DFT-r2SCAN gives VCrMnGe (No. 216) (remark: doubtful; without LO-TO splitting) a maximum zone-center phonon frequency (no LO-TO splitting) of 291 1/cm.

SOGGA predicts that V₂Al (No. 139) has a bulk modulus B0 of 163 GPa.

vdW-DF2 gives Pd₂TeSe₃ (No. 7) ((010) biaxial strain, ε∥ = +1.5%, ε⊥ = 0) a near-Fermi-level density of states (DOS, window half-width ≈ 0.4 eV) of 0.580 states/eV per atom.

DFT-r2SCAN predicts that Ba₂BiCl (No. 166) has an E_f of -1.81 eV/atom.